First-principles data

## Cl at the Σ7 (321)[-111] symmetric tilt grain boundary in bcc Mo, one solute atom per 0.93 nm²
RPBE results
remark: only its sign in r2SCAN was checked against measurements
Rice-Wang strengthening energy per solute atom (positive = strengthening, negative = embrittling), solute in its most stable site on either fracture surface: -4.49 eV